DFT results

| Formula | Case | Theory | Nearest-neighbor P-Se distance (charge state 0) [Å] | off-centre displacement of the P atom at charge 0 [Å] | Nearest-neighbor P-Zn distance (charge state -1) [Å] | off-centre displacement of the P atom at charge -1 [Å] |
|---|---|---|---|---|---|---|
| ZnSe (zinc selenide) | P(Zn) defect | hybrid DFT (HSE06) | 2.40 | 0.84 | 2.38 | 0.88 |